Calculated properties

## LiPtAl2 (space group Fm-3m, No. 225), after r2SCAN structural relaxation
PBEsol + Boltzmann transport with a constant relaxation time results
remark: the same calculation in r2SCAN missed its lab check on Hall coefficients for a constant mean free path
normal Hall coefficient at 295 K (low field, negative for n-type conduction): 1.73 ×10⁻¹⁰ m³/C

## Pd2Ga (space group Pnma, No. 62), r²SCAN meta-GGA geometry, axes labelled c, a, b from longest to shortest
LAK + Boltzmann transport with a constant mean free path results
remark: the same calculation in r2SCAN missed its lab check
ordinary RH at 295 K (H ∥ a, low-field limit, negative if electron-like): 0.814 ×10⁻¹⁰ m³/C
ordinary Hall effect (OHE) coefficient in a weak b-axis magnetic field at 295 K (negative for electrons): -0.177 ×10⁻¹⁰ m³/C
low-field ordinary Hall coefficient RH at 295 K for B ∥ c: 1.21 ×10⁻¹⁰ m³/C
295 K ordinary Hall coeff. (low field, avg. over directions, − for electrons, + for holes): 0.616 ×10⁻¹⁰ m³/C

## LuCu2 (space group Imma, No. 74), relaxed using the r2SCAN functional, a the shortest axis and c the longest
PBEsol + Boltzmann transport with a constant mean free path results
remark: the same calculation in r2SCAN missed its lab check
ordinary RH at 295 K (H ∥ a, low-field limit, negative if electron-like): -1.04 ×10⁻¹⁰ m³/C
ordinary Hall effect (OHE) coefficient in a weak b-axis magnetic field at 295 K (negative for electrons): 0.752 ×10⁻¹⁰ m³/C
low-field ordinary Hall coefficient RH at 295 K for B ∥ c: 1.48 ×10⁻¹⁰ m³/C
295 K ordinary Hall coeff. (low field, avg. over directions, − for electrons, + for holes): 0.399 ×10⁻¹⁰ m³/C

## YTe3 (space group Cmcm), r2SCAN structure, axes a < c < b
r2SCAN with spin–orbit coupling + Boltzmann transport with a constant relaxation time results
remark: the same calculation in r2SCAN missed its lab check on Hall coefficients for a constant mean free path; without dispersion, so weakly bound layers or chains may lie too far apart; so anisotropic that a polycrystal's value can lie far from the mean; numerically unsure, as it hardly conducts in one direction
ordinary RH at 295 K (H ∥ a, low-field limit, negative if electron-like): -9.07 ×10⁻¹⁰ m³/C
ordinary Hall effect (OHE) coefficient in a weak b-axis magnetic field at 295 K (negative for electrons): 0.520 ×10⁻¹⁰ m³/C
low-field ordinary Hall coefficient RH at 295 K for B ∥ c: -14.5 ×10⁻¹⁰ m³/C
295 K ordinary Hall coeff. (low field, avg. over directions, − for electrons, + for holes): -7.70 ×10⁻¹⁰ m³/C

## SrIrP (space group P213, No. 198), after r2SCAN structural relaxation
HSE06 + Boltzmann transport with a constant relaxation time results
remark: the same calculation in r2SCAN missed its lab check on Hall coefficients for a constant mean free path
normal Hall coefficient at 295 K (low field, negative for n-type conduction): 9.90 ×10⁻¹⁰ m³/C

## Pt5InAs (space group P4/mmm, No. 123), after r2SCAN structural relaxation
PBEsol + Boltzmann transport with a constant mean free path results
remark: the same calculation in r2SCAN missed its lab check; a component's sign depends on the scattering that is assumed
ordinary RH at 295 K (H ∥ a, low-field limit, negative if electron-like): -2.51 ×10⁻¹⁰ m³/C
low-field ordinary Hall coefficient RH at 295 K for B ∥ c: 17.4 ×10⁻¹⁰ m³/C
295 K ordinary Hall coeff. (low field, avg. over directions, − for electrons, + for holes): 4.14 ×10⁻¹⁰ m³/C

## Ti2PbC MAX phase, after r2SCAN structural relaxation
r2SCAN + Boltzmann transport with a constant mean free path results
remark: this method missed its lab check; so anisotropic that a polycrystal's value can lie far from the mean
ordinary RH at 295 K (H ∥ a, low-field limit, negative if electron-like): -2.69 ×10⁻¹⁰ m³/C
low-field ordinary Hall coefficient RH at 295 K for B ∥ c: -2.11 ×10⁻¹⁰ m³/C
295 K ordinary Hall coeff. (low field, avg. over directions, − for electrons, + for holes): -2.50 ×10⁻¹⁰ m³/C

## Ba2BiSb2 (space group Immm, No. 71), relaxed using the r2SCAN functional, a the shortest axis and c the longest
PBEsol + Boltzmann transport with a constant relaxation time results
remark: the same calculation in r2SCAN missed its lab check on Hall coefficients for a constant mean free path; without dispersion, so weakly bound layers or chains may lie too far apart; a component's sign depends on the scattering that is assumed; so anisotropic that a polycrystal's value can lie far from the mean
ordinary RH at 295 K (H ∥ a, low-field limit, negative if electron-like): -2.51 ×10⁻¹⁰ m³/C
ordinary Hall effect (OHE) coefficient in a weak b-axis magnetic field at 295 K (negative for electrons): 13.6 ×10⁻¹⁰ m³/C
low-field ordinary Hall coefficient RH at 295 K for B ∥ c: 7.28 ×10⁻¹⁰ m³/C
295 K ordinary Hall coeff. (low field, avg. over directions, − for electrons, + for holes): 6.11 ×10⁻¹⁰ m³/C

## Os4Al13 (space group C2/m, No. 12), r2SCAN-relaxed structure, b < c < a
r2SCAN with spin–orbit coupling + Boltzmann transport with a constant relaxation time results
remark: the same calculation in r2SCAN missed its lab check on Hall coefficients for a constant mean free path; so anisotropic that a polycrystal's value can lie far from the mean
295 K ordinary Hall coeff. (low field, avg. over directions, − for electrons, + for holes): 6.79 ×10⁻¹⁰ m³/C

## BaZn2Sn2 (space group P4/nmm, No. 129), after r2SCAN structural relaxation
r2SCAN with spin–orbit coupling + Boltzmann transport with a constant mean free path results
remark: the same calculation in r2SCAN missed its lab check; may not be converged; so anisotropic that a polycrystal's value can lie far from the mean
ordinary RH at 295 K (H ∥ a, low-field limit, negative if electron-like): 8.31 ×10⁻¹⁰ m³/C
low-field ordinary Hall coefficient RH at 295 K for B ∥ c: 0.889 ×10⁻¹⁰ m³/C
295 K ordinary Hall coeff. (low field, avg. over directions, − for electrons, + for holes): 5.83 ×10⁻¹⁰ m³/C

## LuPdAl (space group P-62m, No. 189), after r2SCAN structural relaxation
PBEsol + Boltzmann transport with a constant relaxation time results
remark: the same calculation in r2SCAN missed its lab check on Hall coefficients for a constant mean free path; so anisotropic that a polycrystal's value can lie far from the mean
ordinary RH at 295 K (H ∥ a, low-field limit, negative if electron-like): 2.69 ×10⁻¹⁰ m³/C
low-field ordinary Hall coefficient RH at 295 K for B ∥ c: 2.01 ×10⁻¹⁰ m³/C
295 K ordinary Hall coeff. (low field, avg. over directions, − for electrons, + for holes): 2.46 ×10⁻¹⁰ m³/C

## CaGa2Al2 (space group I4/mmm, No. 139), after r2SCAN structural relaxation
r2SCAN with spin–orbit coupling + Boltzmann transport with a constant mean free path results
remark: the same calculation in r2SCAN missed its lab check; the mean Hall coefficient's sign depends on the scattering that is assumed; so anisotropic that a polycrystal's value can lie far from the mean
ordinary RH at 295 K (H ∥ a, low-field limit, negative if electron-like): 1.51 ×10⁻¹⁰ m³/C
low-field ordinary Hall coefficient RH at 295 K for B ∥ c: -3.36 ×10⁻¹⁰ m³/C
295 K ordinary Hall coeff. (low field, avg. over directions, − for electrons, + for holes): -0.115 ×10⁻¹⁰ m³/C

## NaHg2 (space group P6/mmm, No. 191), after r2SCAN structural relaxation
HSE06 + Boltzmann transport with a constant mean free path results
remark: the same calculation in r2SCAN missed its lab check; the lattice has imaginary phonons at 295 K in one or more functionals; a component's sign depends on the scattering that is assumed
ordinary RH at 295 K (H ∥ a, low-field limit, negative if electron-like): -0.673 ×10⁻¹⁰ m³/C
low-field ordinary Hall coefficient RH at 295 K for B ∥ c: 1.40 ×10⁻¹⁰ m³/C
295 K ordinary Hall coeff. (low field, avg. over directions, − for electrons, + for holes): 0.019 ×10⁻¹⁰ m³/C

## Sr5Al9 (space group R-3m, No. 166), after r2SCAN structural relaxation
r2SCAN with spin–orbit coupling + Boltzmann transport with a constant relaxation time results
remark: the same calculation in r2SCAN missed its lab check on Hall coefficients for a constant mean free path; so anisotropic that a polycrystal's value can lie far from the mean
ordinary RH at 295 K (H ∥ a, low-field limit, negative if electron-like): 5.51 ×10⁻¹⁰ m³/C
low-field ordinary Hall coefficient RH at 295 K for B ∥ c: 5.17 ×10⁻¹⁰ m³/C
295 K ordinary Hall coeff. (low field, avg. over directions, − for electrons, + for holes): 5.40 ×10⁻¹⁰ m³/C

## YOsB4 (space group Pbam), r2SCAN structure, axes c < a < b
LAK + Boltzmann transport with a constant relaxation time results
remark: the same calculation in r2SCAN missed its lab check on Hall coefficients for a constant mean free path
ordinary RH at 295 K (H ∥ a, low-field limit, negative if electron-like): -4.70 ×10⁻¹⁰ m³/C
ordinary Hall effect (OHE) coefficient in a weak b-axis magnetic field at 295 K (negative for electrons): -6.07 ×10⁻¹⁰ m³/C
low-field ordinary Hall coefficient RH at 295 K for B ∥ c: -11.7 ×10⁻¹⁰ m³/C
295 K ordinary Hall coeff. (low field, avg. over directions, − for electrons, + for holes): -7.50 ×10⁻¹⁰ m³/C

## SrNiIn4 (space group Cmcm), r2SCAN structure, axes a < c < b
PBEsol + Boltzmann transport with a constant relaxation time results
remark: the same calculation in r2SCAN missed its lab check on Hall coefficients for a constant mean free path
ordinary RH at 295 K (H ∥ a, low-field limit, negative if electron-like): 0.152 ×10⁻¹⁰ m³/C
ordinary Hall effect (OHE) coefficient in a weak b-axis magnetic field at 295 K (negative for electrons): 0.692 ×10⁻¹⁰ m³/C
low-field ordinary Hall coefficient RH at 295 K for B ∥ c: 3.15 ×10⁻¹⁰ m³/C
295 K ordinary Hall coeff. (low field, avg. over directions, − for electrons, + for holes): 1.33 ×10⁻¹⁰ m³/C

## Li2AuIn (space group F-43m, No. 216), after r2SCAN structural relaxation
r2SCAN with spin–orbit coupling + Boltzmann transport with a constant relaxation time results
remark: the same calculation in r2SCAN missed its lab check on Hall coefficients for a constant mean free path
normal Hall coefficient at 295 K (low field, negative for n-type conduction): 1.16 ×10⁻¹⁰ m³/C

## NaAuIn2 (space group Cmcm, No. 63), r²SCAN meta-GGA geometry, axes labelled b, c, a from longest to shortest
HSE06 + Boltzmann transport with a constant mean free path results
remark: the same calculation in r2SCAN missed its lab check; the mean Hall coefficient's sign depends on the scattering that is assumed
ordinary RH at 295 K (H ∥ a, low-field limit, negative if electron-like): -0.025 ×10⁻¹⁰ m³/C
ordinary Hall effect (OHE) coefficient in a weak b-axis magnetic field at 295 K (negative for electrons): 1.17 ×10⁻¹⁰ m³/C
low-field ordinary Hall coefficient RH at 295 K for B ∥ c: 1.78 ×10⁻¹⁰ m³/C
295 K ordinary Hall coeff. (low field, avg. over directions, − for electrons, + for holes): 0.978 ×10⁻¹⁰ m³/C

## half-Heusler MgPdSb, after r2SCAN structural relaxation
r2SCAN + Boltzmann transport with a constant mean free path results
remark: this method missed its lab check
normal Hall coefficient at 295 K (low field, negative for n-type conduction): 2.37 ×10⁻¹⁰ m³/C

## Cr3Si-type Mo3Os, after r2SCAN structural relaxation
LAK + Boltzmann transport with a constant relaxation time results
remark: the same calculation in r2SCAN missed its lab check on Hall coefficients for a constant mean free path; the mean Hall coefficient's sign depends on the scattering that is assumed
normal Hall coefficient at 295 K (low field, negative for n-type conduction): 0.487 ×10⁻¹⁰ m³/C

## Zr2TlC (space group P63/mmc), r2SCAN structure
r2SCAN + Boltzmann transport with a constant relaxation time results
remark: this method missed its lab check on Hall coefficients for a constant mean free path; so anisotropic that a polycrystal's value can lie far from the mean
ordinary RH at 295 K (H ∥ a, low-field limit, negative if electron-like): 10.4 ×10⁻¹⁰ m³/C
low-field ordinary Hall coefficient RH at 295 K for B ∥ c: 2.81 ×10⁻¹⁰ m³/C
295 K ordinary Hall coeff. (low field, avg. over directions, − for electrons, + for holes): 7.88 ×10⁻¹⁰ m³/C

## LaNi2Si (space group R-3m), r2SCAN structure
LAK + Boltzmann transport with a constant mean free path results
remark: the same calculation in r2SCAN missed its lab check; so anisotropic that a polycrystal's value can lie far from the mean
ordinary RH at 295 K (H ∥ a, low-field limit, negative if electron-like): 2.48 ×10⁻¹⁰ m³/C
low-field ordinary Hall coefficient RH at 295 K for B ∥ c: 3.24 ×10⁻¹⁰ m³/C
295 K ordinary Hall coeff. (low field, avg. over directions, − for electrons, + for holes): 2.73 ×10⁻¹⁰ m³/C

## NbS3-HP (space group P21/m), r2SCAN structure, axes b < a < c
PBEsol + Boltzmann transport with a constant mean free path results
remark: the same calculation in r2SCAN missed its lab check; without dispersion, so weakly bound layers or chains may lie too far apart; a component's sign depends on the scattering that is assumed; so anisotropic that a polycrystal's value can lie far from the mean; numerically unsure, as it hardly conducts in one direction
295 K ordinary Hall coeff. (low field, avg. over directions, − for electrons, + for holes): -26.6 ×10⁻¹⁰ m³/C

## γ-ZrH (space group P42/mmc), r2SCAN structure
LAK + Boltzmann transport with a constant mean free path results
remark: the same calculation in r2SCAN missed its lab check; the mean Hall coefficient's sign depends on the scattering that is assumed; so anisotropic that a polycrystal's value can lie far from the mean
ordinary RH at 295 K (H ∥ a, low-field limit, negative if electron-like): -0.851 ×10⁻¹⁰ m³/C
low-field ordinary Hall coefficient RH at 295 K for B ∥ c: 0.821 ×10⁻¹⁰ m³/C
295 K ordinary Hall coeff. (low field, avg. over directions, − for electrons, + for holes): -0.294 ×10⁻¹⁰ m³/C